## the gas-phase dissociative electron attachment e⁻ + SiMe3Et → SiMe3 + C2H5⁻
B2GP-PLYP-D3(BJ)//ωB97X-D3(BJ) results
remark: not checked against measurements
reaction threshold energy from thermochemistry at 0 K: 4.02 eV

## electron-impact fragmentation of C2F5Cl gas into the positive ion CF2Cl⁺ and the negative ion CF3⁻, parent molecule: chloropentafluoroethane
CCSD(T)//ωB97X-D3(BJ) results
remark: not checked against measurements
reaction threshold energy from thermochemistry at 0 K: 10.75 eV

## gas-phase ion-pair formation e⁻ + Hf(OtBu)4 → Hf(OtBu)3⁺ + OtBu⁻ + e⁻
ωB97M-V//ωB97X-D3(BJ) results
remark: not checked against measurements
reaction threshold energy from thermochemistry at 0 K: 9.11 eV

## ionizing collision of an electron with a free SbCl2 molecule producing SbCl + Cl⁺ + 2e
ωB97M-V//ωB97X-D3(BJ) results
remark: not checked against measurements
reaction threshold energy from thermochemistry at 0 K: 16.21 eV